Within r2SCAN+rVV10, the (10-11) surface of CaScSbTe in P63mc (remark: may be polar) is found to have a surface energy of 0.8 J/m2.
GeP2S6 in No. 146 was studied in r2SCAN+rVV10, where its shear modulus equals 19 GPa and its Young's modulus equals 47 GPa.